A neutral Nb vacancy (8-fold site) in Nb8Pd (I4/mmm) (27-atom cell, Pd-rich) was studied in r²SCAN, where its defect formation energy equals 2.77 eV.
Within AM05, the neutral gallium self-interstitial in AlGa3As4 (P21, No. 4) (relative to the pure elements, supercell of 64 atoms) (remark: doubtful: it includes the strain energy of another functional's geometry) is found to have a defect formation energy of 2.16 eV.
Within r2SCAN+SOC, Al2ScLu5N (I4mm, No. 107) is found to have a volume of 21.6 Å³/atom.
Fe4Bi2SO8 (Pm, No. 6) (middle dopant–dopant configuration) was studied in r²SCAN (remark: not the ground state), where its lattice constant a equals 8.318 Å, its lattice constant b equals 6.144 Å, its lattice constant c equals 8.484 Å and its shortest distance between the two S atoms equals 3.583 Å.
Ni2As (Fm-3m, No. 225) was studied in revTPSS, where its density of states within about 0.4 eV of the Fermi level equals 0.801 states/eV per atom.
Within r2SCAN+D3(BJ), a sheet of Hf2NbTe6 (C2/m) (2 layers) is found to have a mean distance to the nearest neighbour of 2.843 Å, a height between the outermost atoms of 10.58 Å and a mean spacing of the layers of 6.995 Å.
CrTa3 (P4/mmm, No. 123) was studied in PBEsol+DMFT, where its largest lasting moment of a d shell in the paramagnet equals 0.368 μB, its largest instantaneous moment of a d shell equals 1.919 μB and its mass enhancement of the quasiparticles equals 1.146.
Within PBEsol+SOC, Fe (P6/mmm, No. 191) (remark: doubtful) is found to have a net moment of 0.48 μB/atom. Measurements on Fe (cubic) find a saturation moment per atom of 2.22 μB (low temperature).
AgSc5Se4S4 (Imm2, No. 44) was studied in PET-OMat-S (machine-learned potential), where its shear modulus (Hill average) equals 18.69 GPa, its Young's modulus (Hill average) equals 50.97 GPa, its highest zone-centre vibration of the computed cell equals 338.1 cm⁻¹, its energy of mixing from Sc5AgS8 and Sc5AgSe8 in the F-43m structure equals 3.224 meV/atom, its Poisson's ratio (Hill average) equals 0.364 and its longitudinal speed of sound in a polycrystal equals 4.753 km/s.
A neutral Rh-on-Ti antisite in TiRh2Si (I4/mmm) (32-atom cell) was studied in PBEsol, where its density of states within about 0.4 eV of the Fermi level equals 0.488 states/eV per atom.
Within SOGGA, Sc3VIr12 (Im-3m) is found to have a volume of 14.4 Å³/atom.
A (10-10) slab of beta-TeO3 (7.2 Å thick) was studied in HSE06, where its mean distance to the nearest neighbour equals 1.823 Å, its distance between the film's outermost nuclei equals 8.361 Å and its shortest distance between two atoms equals 1.754 Å.